Calculated properties

Calculations on an O atom (bonded to 3 Ga; 3.26 Å from the defect) at an O vacancy (charge +2; the missing O was bonded to 3 Ga; nearest metals Ga at 1.8 Å, Ga at 2.3 Å, Ga at 2.4 Å, Ga at 2.5 Å and In at 3.5 Å) in amorphous InGaO_x (In/Ga = 1/5) with HSE06 on r²SCAN geometries (remark: such values missed their lab check; a learned potential made the glass) yield a ¹⁷O quadrupolar coupling constant C_Q of 5.20 MHz.
With r2SCAN, we obtain for an O atom (bonded to 1 In, 1 Ga and 1 Zn; to 1 In, 1 Ga and 2 Zn without the defect; 2.63 Å from the defect) at an O vacancy holding one H (charge +1; as H on metal; the missing O was bonded to 2 In, 1 Ga and 1 Zn; nearest metals Ga at 1.7 Å, In at 2.2 Å, In at 2.5 Å, Zn at 2.5 Å and Ga at 3.2 Å) in amorphous In-Ga-Zn-O (In:Ga:Zn = 2:1:3) (remark: such values missed their lab check; a learned potential made the glass) a ¹⁷O quadrupolar coupling constant C_Q of 5.14 MHz and a quadrupolar asymmetry parameter η_Q of 0.41.